Simulation summary

Compound, Space group, Functional, Rigidity modulus [GPa], Young modulus [GPa], Poisson ratio, ρ_calc [g cm⁻³], K [GPa], Elastic anisotropy (universal index)
Cu1 Ni4 Pd1, "C2/m, monoclinic", r2SCAN meta-GGA, 75.8, 201, 0.33, 9.75, 195, 1.0